Computed values

## cubic yttrium(III) oxide in Ia$\bar{3}$, #206, Co at the Y position, charge -2, spin 1, on the Y site with 6 O at a mean 2.28 Å, about C1 symmetry, nucleus: O with 1 Co at 2.01 Å and 3 Y at 2.23 to 2.30 Å, 2.01 Å from the atom with the most spin
HSE06 results
¹⁷O principal hyperfine coupling constant (smallest in magnitude): -1.32 MHz
¹⁷O principal hyperfine coupling constant (middle by magnitude): -3.98 MHz
oxygen-17 hyperfine interaction tensor eigenvalue farthest from zero: -5.88 MHz
core spin-polarisation contribution to A$_{iso}$(¹⁷O): 0.93 MHz